Calculated properties

monoclinic Sr$_2$CaWO$_6$, N$_\text{O}$, crystallographic site 4e, x/a = 0.27, y/b = 0.73, z/c = 0.45 / r2SCAN with HSE06 band edges (remark: further charges may be stable) / number of singly occupied orbitals in the +3 charge state: 0.00 / number of singly occupied orbitals in the +2 charge state: 1 / number of singly occupied orbitals in the 0 charge state: 1 / number of singly occupied orbitals in the -1 charge state: 0.00